Ga2AlP2As (No. 156), (0001)-plane biaxial strain: +3.6% by PET-MAD-S 1.6 (machine-learned potential) → E_strained − E_unstrained 27.33 meV per atom, mean in-plane stress σ_∥ (positive = tensile) 5.463 GPa
Pd3In2S2 (No. 166) by MS-B86bl → electronic DOS in a window of about ±0.2 eV centered on the Fermi energy 0.409 states/eV per atom
Cu3Al (P4/mmm) by WC → electronic DOS in a window of about ±0.4 eV centered on the Fermi energy 0.290 states/eV per atom
Cd5SSe4 (R3m) by HSE06 → CBM effective mass 0.12 mₑ